{"formula": "excess boron atom in a-Ti60Ni40", "case": "in one cell, at the highest saddle of the easiest endless path, with nearby atoms Ni 1.96, Ni 2.10, Ti 2.18, Ti 2.26, Ti 2.28, Ti 2.44, Ti 2.51 Å away, without zero-point energy", "xc": "RPBE on rescaled r2SCAN geometries", "remark": "not checked against measurements; a learned potential made the glass", "activation energy of permeation (per atom, from α-rhombohedral B) [eV]": 0.32, "activation energy of diffusion [eV]": 1.31}
{"formula": "amorphous 2:3:1 indium-gallium-zinc oxide", "case": "O atom (bonded to 2 Ga and 1 Zn; to 2 Ga without the defect; 3.18 Å from the defect) at an O vacancy (charge 0; the missing O was bonded to 2 In, 1 Ga and 1 Zn; nearest metals In at 1.9 Å, Ga at 2.2 Å, Zn at 2.4 Å, In at 2.8 Å and Ga at 3.5 Å)", "xc": "r²SCAN", "remark": "not checked against measurements; a learned potential made the glass; with the core hole its sign may differ", "initial-state O 1s binding-energy shift (relative to its element's mean in the defect-free film) [eV]": -0.51, "initial-state O 1s binding-energy shift (relative to the same atom without the defect) [eV]": 0.12}
{"formula": "SiH3(ads) on Si-precovered Mo(321) with an Si areal density of 5.4 × 10^14 cm⁻²", "case": "slab area 1.11 × 10⁻¹⁴ cm² per cell", "xc": "rev-vdW-DF2", "remark": "this method missed its lab check on clean surfaces; an adsorbed state may be short-lived", "formation energy (against SiH4(g) and H2(g)) [eV]": -1.90, "change in adsorption energy from the clean surface (positive if weaker) [eV]": 0.54}
{"formula": "ordered AlSb0.125As0.875", "sg": "F-43m, no. 216", "case": "aluminum-site titanium, ordered alloy, 16e, As×4 at 2.48 Å on average", "xc": "DD-RSH-CAM", "remark": "this method missed its lab check on levels", "emission width at 300 K (hole capture at charge -1) [eV]": 0.22}
{"formula": "the reaction SiBr2I* → SiBr2* + I* on Si-terminated HfSi(210) (axes b < c < a)", "xc": "rev-vdW-DF2", "remark": "not checked against measurements", "reaction energy (each species adsorbed separately) [eV]": -0.33}
{"formula": "amorphous SrTiO3", "case": "reaction Ti-O + NH3 → Ti-NH2 + H-O of one molecule with one Ti-O bond, at one 1.77 Å bond picked for a low transition state, with the attacked Ti bonded to 5 O, and the leaving O to 1 Ti and 3 Sr at angles of 91°, 100° and 147° to the bond", "xc": "PBE0-D3(BJ) on r2SCAN+rVV10 geometries", "remark": "the same calculation in r2SCAN+rVV10 missed its lab check on reaction energies; a learned potential made the glass; other bonds change too; the search is unsure in glasses with a metal; the attacked bond doesn't fully break", "reaction energy (from the free gas and the empty glass, negative if favourable) [eV]": -0.14}
{"formula": "gaseous Te(CF3)2", "case": "name: bis(trifluoromethyl)tellurium", "xc": "G0W0@ωB97X-D3(BJ)//ωB97X-D3(BJ)", "remark": "not checked against measurements", "binding energy of occupied level 14 (counted from the highest, with levels of like energy grouped) [eV]": 38.5}
{"formula": "diamond cubic Si", "sg": "Fd-3m", "case": "B on Si's site next to Pt on Si's site, net spin 0 μB at charge +1 and 1 μB at charge 0", "xc": "HISS", "remark": "such barriers missed their lab check, and real ones can be far lower", "Marcus capture barrier (electron capture at charge +1) [eV]": 2.37, "classical capture barrier from the configuration-coordinate curves (hole capture at charge 0) [eV]": 0.28, "Marcus capture barrier (hole capture at charge 0) [eV]": 0.17}
{"formula": "gas-phase dissociative ionization e⁻ + NbF5(NMe3) → NbF5 + NMe3⁺ + 2 e⁻", "xc": "PBE0-D3(BJ)//ωB97X-D3(BJ)", "remark": "not checked against measurements", "thermochemical threshold energy at 0 K [eV]": 8.76}
{"formula": "SiO2 on InGaZnO4 (both amorphous)", "case": "In atom (bonded to 6 O at 2.03 to 2.37 Å; 3.2 Å from the defect's centre; 1.8 Å into the amorphous InGaZnO4 from the interface) at a Ga vacancy with added H (charge -2; 3.0 Å into the amorphous InGaZnO4 from the interface) in a stack", "xc": "HSE06 ΔSCF", "remark": "atoms' shifts narrowly missed their lab check; one small model of the interface; includes a wider rearrangement of the stack", "core-level In 3d binding-energy shift (relative to the mean line inside the amorphous InGaZnO4 without the defect) [eV]": -0.40}
{"formula": "amorphous Al2O3 on cubic bixbyite In2O3(001)", "case": "O atom (bonded to 1 H at 0.98 Å and 3 In at 2.27 to 2.30 Å; bonded to the added H; 2.8 Å into the bixbyite In2O3 from the interface) at Hf on In's site with added H (charge +2; 3.6 Å into the bixbyite In2O3 from the interface) in a stack", "xc": "HSE06", "remark": "one small model of the interface", "intrinsic-atomic-orbital (IAO) charge of O (ground state) [e]": -0.74}
{"formula": "In2O3 in the amorphous state", "case": "O atom (bonded to 4 In; 3.72 Å from the defect) at an O vacancy with one H 2.6 Å away (charge -1; as H on metal; the missing O was bonded to 4 In; the metals nearest to the vacant site are In at 1.8 Å, In at 2.1 Å, In at 2.3 Å, In at 3.0 Å and In at 3.9 Å)", "xc": "r²SCAN", "remark": "such values missed their lab check; a learned potential made the glass; it may ionize in a larger cell; metals trap two of the electrons, and in HSE06 such forms are almost never as stable as charge +1", "quadrupole coupling C_Q of ¹⁷O [MHz]": -1.78, "field-gradient asymmetry η": 0.10}
{"formula": "bare GeO2 rutile (110)", "case": "etch step NF3(g) → F (on 1 Ge) + NF2 (on 1 O) (NF3 breaking its N-F bond), simulation box with 1.07 nm² in-plane area", "xc": "r2SCAN+rVV10", "remark": "sensitive to the slab's thickness; charges from the smooth valence density", "total Bader charge of the atoms that came from the gas (at the transition state) [e]": -0.09, "total Bader charge of the atoms that came from the gas (with the products adsorbed) [e]": -0.54}
{"formula": "amorphous SiO2 with an areal fluorine density of 4.1 atoms/nm²", "case": "etch step (*O)SiF3 + ClF3(g) → *OClF2 + SiF4(g) (ClF3 breaking the last Si-O back bond; once the site has reacted with 2 HF), initial d(Si-F) = 1.56, 1.57, 1.57 Å and d(Si-O) = 1.60 Å at the reacting Si, 1.60 Å bond broken, cell area 1.45 nm²", "xc": "RPBE//r2SCAN+rVV10", "remark": "not checked against measurements; a better way to the gas may need less; one patch of a glass that a learned potential made; one site of one small amorphous model; the surface is metastable, as it has a lower form", "desorption energy of the gaseous product [eV]": -0.15}
{"formula": "near-surface C out-diffusion in Ru(10-11)", "case": "1.5 × 10¹⁴ C atoms/cm², migration from the most favorable site 2.15–4.3 Å deep to the most favorable one no deeper than 2.15 Å", "xc": "RPBE on rescaled rev-vdW-DF2 geometries", "remark": "the same calculation in rev-vdW-DF2 missed its lab check", "overall barrier (without zero-point energy) [eV]": 1.54}
{"formula": "a-InGaZnO4 model prepared by cooling at 3 K/ps", "case": "Zn atom (bonded to 4 O; 3.73 Å from the defect) at an O vacancy with one H 3.7 Å away (charge -1; as H on metal; the missing O was bonded to 1 In, 1 Ga and 2 Zn; the metals nearest to the vacant site are Ga at 1.2 Å, Ga at 1.7 Å, Ga at 2.8 Å, Zn at 3.0 Å and In at 3.3 Å)", "xc": "r²SCAN", "remark": "such values missed their lab check; a learned potential made the glass; it may ionize in a larger cell; metals trap two of the electrons, and in HSE06 such forms are almost never as stable as charge +1", "quadrupole coupling C_Q of ⁶⁷Zn [MHz]": -21.6, "field-gradient asymmetry η": 0.61}